{"formula": "tetragonal TiZrSi", "sg": "No. 139", "xc": "r2SCAN meta-GGA", "phonon-limited basal-plane resistivity at 300 K [micro-ohm cm]": 38.21, "phonon resistivity ρph parallel to c at T = 300 K [micro-ohm cm]": 40.51, "λ": 0.549, "average distance an electron travels between collisions at 300 K [nm]": 3.316}
{"formula": "YZrSnC", "sg": "P63mc", "xc": "r2SCAN meta-GGA", "phonon-limited basal-plane resistivity at 300 K [micro-ohm cm]": 14.88, "phonon resistivity ρph parallel to c at T = 300 K [micro-ohm cm]": 241.0, "λ": 0.243, "average distance an electron travels between collisions at 300 K [nm]": 12.14}
{"formula": "hexagonal Rh₃W", "sg": "No. 194", "xc": "r2SCAN meta-GGA", "phonon-limited basal-plane resistivity at 300 K [micro-ohm cm]": 23.14, "phonon resistivity ρph parallel to c at T = 300 K [micro-ohm cm]": 19.04, "λ": 0.412, "average distance an electron travels between collisions at 300 K [nm]": 6.519}
{"formula": "trigonal Al₂Ga₃Sc", "sg": "No. 164", "xc": "r2SCAN meta-GGA", "phonon-limited basal-plane resistivity at 300 K [micro-ohm cm]": 15.61, "phonon resistivity ρph parallel to c at T = 300 K [micro-ohm cm]": 33.24, "λ": 0.302, "average distance an electron travels between collisions at 300 K [nm]": 14.01}